DFT results

Q: What does SevenNet-l3i5 (machine-learned potential) give for HfZrGe2O8 (P-1)?
A: The volume is 11.3 Å³/atom.

Q: What does DFT (PBEsol) give for the (100) surface of BaGeO3 (P212121) (9.1 Å film)?
A: The electron affinity is 1.90 eV.

Task: estimate the DFT (r2SCAN) result for an Al-for-Ni substitution (AlNi) in tetragonal CoCu5Ni (I4mm) (substituted fraction x = 1/5).
Answer: lattice constant a 2.493 Å, lattice constant c 25.44 Å, mean distance from the doped site to its 12 nearest neighbours 2.522 Å and change in volume per atom 0.778 %

Task: estimate the rMS-RPBEl result for monoclinic PSbSnZn (Cc).
Answer: volume 27.2 Å³/atom

Task: estimate the DFT (r2SCAN) result for a neutral Ta-on-W antisite (site 3 of 3) in Ta2W3MoN6 (Cm) (36-atom cell).
Answer: mean outward shift of the defect site's first shell of neighbours 0.003 Å and largest shift of a host atom 0.023 Å

Q: What does DFT (PBEsol) give for Ni substituting for Al (site 2 of 2) in MgZr12Al3 (P4/mmm) (1 in 6)?
A: The substitution energy is 1.42 eV.

Task: estimate the r²SCAN+SOC result for a Cd-for-Al substitution (CdAl) (next to 5 Al, 4 Co and 1 Sc) in orthorhombic Al8Co4Sc (Immm) (substituted fraction x = 1/16) (remark: doubtful: it includes the strain energy of another functional's geometry).
Answer: substitution energy 1.34 eV

Task: estimate the MACE-MPA-0 (machine-learned potential) result for a Hf-for-Sn substitution (HfSn) in LN-type O3SnZn (substituted fraction x = 1/8).
Answer: substitution energy -5.55 eV

Task: estimate the DFT (PBEsol) result for monoclinic N2S2SeY4 (C2/m).
Answer: energy of formation -1.97 eV/atom

Q: What does PET-OMat-S (machine-learned potential) give for PdPtNi6B4 (Amm2)?
A: The energy of formation is -0.19 eV/atom.

Task: estimate the DFT (PBEsol) result for the (101) surface of CaCu8As4 (I4/m) (7.1 Å film).
Answer: calculated band gap 0.00 eV

Task: estimate the DFT (r2SCAN) result for orthorhombic CSiW2 (Pmm2).
Answer: density of states within about 0.4 eV of the Fermi level 0.496 states/eV per atom, shear modulus (Hill average) 104.7 GPa, Young's modulus (Hill average) 277.0 GPa, Poisson's ratio (Hill average) 0.323, longitudinal speed of sound in a polycrystal 5.562 km/s and transverse speed of sound in a polycrystal 2.844 km/s